1. LiZn2CoMn2O8 (P43212): r2SCAN+U mass per unit volume 5.31 g/cm^3, energy relative to competing phases 2 meV atom⁻¹
2. triclinic Nb6C (No. 2): DFT (r2SCAN) magnetization M 0.0 μB per atom
3. Cu4WO5 (C2): DFT (r2SCAN) mass per unit volume 6.62 g/cm^3, energy relative to competing phases 42 meV atom⁻¹, atomisation energy per atom 4.97 eV/atom
4. rhombohedral FeGaRh2O6 (No. 146): r2SCAN+U modulus of elasticity in shear 95 GPa, E-modulus 252 GPa
5. BaSb2Te4 (Pnma): HSEsol formation energy from the elements -0.7 eV/atom
6. InReS3 (P-1): r2SCAN+rVV10 formation energy from the elements -0.6 eV/atom
7. tetragonal Fe2PdS4 (No. 115): r2SCAN+rVV10 maximum on-site magnetic moment 3.44 μ_B, magnetisation μ0M 0.10 T, Fermi-level spin polarization magnitude 8 %, lowest energy among non-FM spin configurations, referenced to FM -291 meV per magnetic atom
8. triclinic ReSi18N30H11 (No. 1): DFT (r2SCAN) formation energy from the elements -0.9 eV/atom